Calculated properties

* InGaZnO4 (P2/m), Al on Zn's site next to N on O's site, Ga and Zn ordered in rows, charge +1, spin 1/2, on the O site with 2 Ga and 2 Zn at a mean 2.03 Å, about Cs symmetry, nucleus: O with 2 Ga at 1.92 Å, 1 Zn at 2.03 Å and 1 Al at 2.22 Å, 2.79 Å from the atom with the most spin: r2SCAN on HSE06 geometries (remark: in a test radical the isotropic part was over 25% off the all-electron value) isotropic ¹⁷O hyperfine constant A_iso -16.3 MHz, A_dip(¹⁷O) (A∥ = A_iso + 2A_dip) -4.79 MHz